Simulation summary

Within PBE0-D3(BJ)/SMD//B3LYP-D4, the aqueous oxidation of the Si-H bond of SiH2(CH3)-H (a cluster model of hydrogen-rich SiC or SiCO) by H2O2 (concerted oxidation with 3 additional explicit waters, etchant concentration 1 mol L⁻¹) (remark: this method missed its lab check; the change with temperature is unreliable) is found to have a log10 of the Eyring rate per bond in s⁻¹ (80 °C, 1 mol/L of etchant) of -8.1.

Within ωB97M-V/C-PCM//B3LYP-D4, the aqueous cleavage of the Ti-N bond of Ti(OH)3-NHTi(OH)3 (a cluster model of the oxidised surface of a nitride of Ti) by water (3 further explicit waters, in pure water, hydrolysis) (remark: this method missed its lab check; the change with temperature is unreliable; the metal has fewer neighbors than in many solids, so may react far more easily than its film; the metal may hold too few waters; ωB97M-V's barriers on metals are below measured ones; forms with a further bridge, which can be much lower, were left out) is found to have a log10 of the Eyring rate per bond in s⁻¹ (80 °C, in pure water) of 11.9 and a log10 of the Eyring rate per bond in s⁻¹ (160 °C, in pure water) of 12.5.

Within ωB97M-V/C-PCM//B3LYP-D4, the Al–N bond-breaking reaction of the AlN model cluster Al(OH)2(H2O)-NHAl(OH)2(H2O) with AcOH in water (extra explicit waters: 3, etchant: 1 M, path: new group binds to the metal first) (remark: this method missed its lab check; the change with temperature is unreliable; rough, as its top isn't a saddle; the metal has fewer neighbors than in many solids, so may react far more easily than its film; the metal may hold too few waters; ωB97M-V's barriers on metals are below measured ones; forms with a further bridge, which can be much lower, were left out) is found to have a log10 of the Eyring rate per bond in s⁻¹ (80 °C, 1 mol/L of etchant) of 5.2.

the aqueous cleavage of the Si-O bond of Si(OH)3-OC(O)CH3 (a cluster model of deposited SiO2) by H3PO4 (1 M etchant, 3 more waters treated explicitly, associative channel) was studied in LC-ωPBE-D3(BJ)/SMD//B3LYP-D4 (remark: this method missed its lab check; the change with temperature is unreliable), where its log10 of the Eyring rate per bond in s⁻¹ (80 °C, 1 mol/L of etchant) equals 5.2 and its log10 of the Eyring rate per bond in s⁻¹ (160 °C, 1 mol/L of etchant) equals 4.4.